DFT results

## c-Si, selenium-vacancy complex, charge -1, spin 1/2, about Cs symmetry, nucleus: Se with 3 Si at 2.43 Å, part of the defect, 3.61 Å from the atom with the most spin
r²SCAN on HSE06 geometries results
remark: sensitive to the k-mesh
net spin on the atom (in its Voronoi cell): 0.008 electrons

## 4H-SiC, missing silicon atom paired with titanium substituting for silicon, 4H polytype, charge -2, spin 1, on the hexagonal site of Si and the quasi-cubic site of Si, about Cs symmetry, nucleus: C with 3 Si at 1.83 Å, with the most spin, mean of 2 alike
r²SCAN on HSE06 geometries results
net spin on the atom (in its Voronoi cell): 0.534 electrons